DFT-LDA run on zirconium disilicide (C2/c), In-on-Zr substitution (In_Zr), 1 out of 10 (remark: doubtful: it includes the strain energy of another functional's geometry) finished: substitution energy = 5.22 eV
DFT (PBEsol) run on (100) CuIn2PSe2 surface (I-4m2), 6.2 Å slab finished: γ_surf = 0.60 J m⁻²
DFT (PBEsol) run on MnFe6PtNi8 (I4mm), Co-on-Fe substitution (Co_Fe) (site 3 of 6), 16.7% Co-doped finished: mean density of states in a window of roughly ±0.4 eV centred on EF = 0.994 states/eV per atom, spin polarization around the Fermi energy = -19.58 %, total magnetic moment per cell = 22.72 μ_B, max. atomic spin moment ms = 2.922 μ_B
PET-OMat-S (machine-learned potential) run on ordered Sr0.5Ca1.5PtCuAl4 (Cm) finished: bulk modulus B = 59 GPa
r2SCAN meta-GGA run on Mn2Fe (C2/m) finished: mean density of states in a window of roughly ±0.2 eV centred on EF = 1.084 states/eV per atom
vdW-DF-C09 run on Zn7Se5Te2 (R3m), neutral Zn vacancy (V_Zn) (site 7 of 7), 42-site supercell (remark: doubtful) finished: total magnetic moment per cell = 0.496 μ_B, max. atomic spin moment ms = 0.110 μ_B
DFT (PBEsol) run on Ba2BiI (R-3m) finished: mean atomic volume = 44.8 Å³ per atom
DD-r2SCANH run on YSiTe3 (P-31m), Sb-on-Te substitution (Sb_Te), 1 out of 18 (remark: doubtful) finished: theoretical widest gap in the density of states around EF = 0.894 eV
HISS run on Sc6PtBi2 (P31m), neutral Bi vacancy (V_Bi), 27-site supercell finished: mean density of states in a window of roughly ±0.4 eV centred on EF = 0.768 states/eV per atom
MACE-MPA-0 (machine-learned potential) run on Zn2SnSe4 (P-42m), neutral Sn self-interstitial (Sn_i), 28-atom supercell, referenced to the pure elements finished: energy of formation = 1.49 eV
HSE06+D3 run on CdAt2 (R-3m), sheet, 1 layer finished: cleavage energy Ecl = 0.15 J m⁻²
r2SCAN meta-GGA run on YScN2 (P2/m), neutral Y on the Sc site (Y_Sc) (site 2 of 2), 24-site supercell finished: mean outward relaxation of the nearest neighbours around the defect = 0.059 Å, largest atomic shift in the host crystal = 0.065 Å
HSE03 run on Ba2AgSbO6 (I4/m) (remark: doubtful) finished: direction-averaged hole mass mh (harmonic mean) = 2.092 m₀
r2SCAN meta-GGA run on perovskite potassium metatantalate, Li-on-Ta substitution (Li_Ta), 1 out of 8 finished: cell parameter a = 4.007 Å, ⟨d⟩ from the doped site to its 6 NNs = 2.085 Å, atomic volume change ΔΩ/Ω0 = 1.236 %
DFT-LDA run on Rb2ReI6 (Fm-3m) (remark: not the ground state; doubtful: it includes the strain energy of another functional's geometry) finished: formation energy = -0.93 eV/atom
PET-MAD-S 1.6 (machine-learned potential) run on Ba2Bi2O7 (Imma), Rb-on-Ba substitution (Rb_Ba) (site 2 of 2), 1 out of 8 finished: substitution energy = 4.65 eV